1. β-ZrF₄(100) + 1 ZrF₄ unit, reaction Zr(DME)* + 4 F* → ZrF4(DME)(g) (DME = 1,2-dimethoxyethane) at the added Zr atom (originally bonded to 6 F), surface area of 1.54 nm² per cell: HSE06-D3(BJ)//r2SCAN+rVV10 (remark: not checked against measurements) energy cost of releasing the etch product from the surface into the gas phase 2.56 eV
2. monoclinic ZrO₂, aluminum-nitrogen pair (Al_{Zr}–N_{O}), charge +1, spin 1/2, on the O site with 3 Zr at a mean 2.09 Å, about C1 symmetry, nucleus: O with 1 N at 1.39 Å and 3 Zr at 2.16 to 2.37 Å, 1.39 Å from the atom with the most spin: DFT-HSE06 (remark: this charge is never the stable one) oxygen-17 hyperfine interaction tensor eigenvalue closest to zero 9.41 MHz, oxygen-17 hyperfine interaction tensor eigenvalue with the middle absolute value 13.7 MHz, ¹⁷O principal hyperfine coupling constant (largest in magnitude) -62.9 MHz, core-polarisation term of the isotropic ¹⁷O HFCC 18.5 MHz
3. gaseous NbI5, name: niobium pentaiodide: CCSD(T)//ωB97X-D3(BJ) (remark: not checked against measurements; includes a large, rough spin-orbit shift) vertical ionization energy 8.51 eV
4. Cr/W(110) (single adatom): r2SCAN+rVV10 (remark: functionals disagree on its spin) nearest-neighbour distance to W at the preferred adsorption site 2.60 Å, vertical distance above the outermost atom of the clean surface, at the minimum-energy site 2.03 Å, Bader charge in the ground-state adsorption site 0.34 e, Hirshfeld spin moment (absolute value) of the adsorbed atom at its global-minimum adsorption site 3.87 Bohr magnetons
5. Mo in Im-3m, Cl-S pair (Cl on Mo's site and S on Mo's site), 108-site supercell: PBEsol on rescaled r2SCAN geometries (remark: not checked against measurements; the two sharing one site, which wasn't tried, may be lower; only an order of magnitude, with no vibrational entropy) base-10 logarithm of the mass-action constant for pair formation at 100 °C (dilute solution, concentrations per host atom) 9.0, base-10 logarithm of the mass-action constant for pair formation at 400 °C (dilute solution, concentrations per host atom) 4.9
6. TaSi2 in P6222, Os on Ta's site, rich limits set by the pure elements or spontaneous vacancies, ignoring other compounds: optB86b-vdW on r2SCAN geometries (remark: not checked against measurements) solution energy of Os under Ta-rich conditions, relative to bulk Os 1.27 eV, solution energy of Os under Si-rich conditions, relative to bulk Os -0.09 eV
7. zinc-blende AlAs in F-43m, Be on Al's site next to Si on Al's site, in its lowest form at each charge: DFT-HSE06 (remark: not checked against measurements) V_rel (q = 0) -16.2 Å3, minimum dE_f/dε over defect orientations for biaxial tensile strain in the (001) plane, charge state 0 79 meV/%, max. slope of formation energy vs. (001) biaxial tensile strain across orientational variants of the defect, charge 0 82 meV/%, rate of change of the formation energy with uniaxial-stress tensile strain along [110], q = 0, lowest value over orientations 39 meV/%, dE_f/dε for uniaxial stress ∥ [110] (ε > 0 in tension, q = 0, max. over orientations) 40 meV/%
8. wurtzite GaN in P63mc, Al on Ga's site next to interstitial N, in its lowest form at each charge: DFT-HSE06 (remark: not checked against measurements) lowest principal elastic dipole moment at charge 0 (positive sign: defect expands the lattice) 6.5 eV, median of the three elastic dipole tensor eigenvalues for the defect with charge 0 (positive when the crystal tends to expand) 9.9 eV, elastic dipole tensor, max. principal value (q = 0, > 0 for expansion) 16.6 eV
9. non-crystalline In–Ga–Zn oxide with [In]:[Ga]:[Zn] = 2:1:3, O atom (neighbours Ga at 1.90 Å (which has 4 O), Zn at 2.04 Å (4 O), Zn at 2.19 Å (4 O), In at 2.21 Å (5 O); 2.19 Å from the defect) at an O vacancy (charge 0; the missing O was bonded to 3 In and 1 Zn; nearest metals In at 2.2 Å, In at 2.3 Å, Zn at 2.4 Å, Zn at 3.2 Å and Zn at 3.2 Å): LAK ΔSCF on r2SCAN geometries (remark: not checked against measurements; a learned potential made the glass; it may ionize in a larger cell; includes a lasting rearrangement of the glass) O 1s BE shift vs. mean O BE of the defect-free film 0.49 eV
10. surface reaction Si(CH₃)₃_ads → Si(CH₃)₂_ads + CH₃_ads over Pt(111): rev-vdW-DF2 (remark: this method missed its lab check) activation barrier relative to the adsorbed reactant 0.41 eV
11. the aqueous cleavage of the Si-Si bond of Si(OH)3-Si(OH)3 (a cluster model of silicon) by HF2⁻, 3 further explicit waters, etchant at 1 mol/L, associative path: ωB97M-V/SMD//B3LYP-D4 (remark: this method missed its lab check) relative Gibbs energy of the pre-reactive complex (25 °C, separated reactants as zero) 10.0 kJ mol⁻¹, relative Gibbs energy of TS1 (Si-F formation, 25 °C, separated reactants taken as zero) 27.8 kJ mol⁻¹, relative Gibbs energy of intermediate 1 (adduct, 25 °C, separated reactants = 0) 12.8 kJ mol⁻¹, Gibbs free energy of TS2 (Si–Si bond cleavage) relative to the separated reactants at 25 °C 65.9 kJ mol⁻¹, Gibbs free energy of the second intermediate (bond cleaved, new group on the central atom) relative to the separated reactants at 25 °C 30.6 kJ mol⁻¹, TS3 free energy referenced to the free reactants (H transfer, 25 °C) 36.3 kJ mol⁻¹
12. substitutional Zr on the Nb site in amorphous Ni₆₀Nb₄₀, averaged over sites: DFT-r2SCAN (remark: a learned potential made the glass) Bader charge of Zr 1.40 e, atomic volume of Zr from Bader analysis 13.8 Å3, magnetic moment on Zr 0 Bohr magnetons, dNN of Zr 2.62 Å
13. gas-phase reaction MoCp2 + Si(OH)2(OSiH3)2 → MoH(OSi(OH)(OSiH3)2)Cp2, second reactant: a molecular model of a geminal silanol; surface modeled: silica: PW6B95-D3(BJ)//ωB97X-D3(BJ) (remark: not checked against measurements) ΔH‡ (298 K, singlet path, vs. separated reactants) 10.7 kJ mol⁻¹
14. non-crystalline In–Ga–Zn oxide with [In]:[Ga]:[Zn] = 3:1:1, O atom (bonded to 4 In; 2.92 Å from the defect) at interstitial H (charge +1; as a hydroxyl; nearest metals In at 2.5 Å, Ga at 2.6 Å, Zn at 2.6 Å, In at 2.6 Å and In at 2.7 Å): HSE06 on r2SCAN geometries (remark: such values missed their lab check; a learned potential made the glass) ¹⁷O quadrupolar coupling constant C_Q 2.25 MHz
15. non-crystalline In–Ga–Zn oxide with [In]:[Ga]:[Zn] = 1:4:1, O atom (bonded to 3 Ga; to 1 In and 3 Ga without the defect; 3.97 Å from the defect) at an O vacancy holding one H (charge -1; as H on metal; the missing O was bonded to 1 In, 1 Ga and 1 Zn; nearest metals Ga at 1.5 Å, In at 1.8 Å, Zn at 2.3 Å, In at 3.4 Å and Ga at 3.6 Å): LAK on r2SCAN geometries (remark: such values missed their lab check; a learned potential made the glass; metals trap two of the electrons, and in HSE06 such forms are almost never as stable as charge +1) ¹⁷O quadrupolar coupling constant C_Q 3.99 MHz
16. amorphous Ga-Zn oxide (Ga:Zn = 5:1), Ga atom (bonded to 4 O; 3.98 Å from the defect) at an O vacancy (charge 0; the missing O was bonded to 3 Ga; nearest metals Ga at 1.5 Å, Ga at 1.6 Å, Ga at 2.1 Å, Ga at 3.6 Å and Ga at 3.7 Å): HSE06 on r2SCAN geometries (remark: such values missed their lab check; a learned potential made the glass) gallium-71 quadrupolar coupling C_Q -14.4 MHz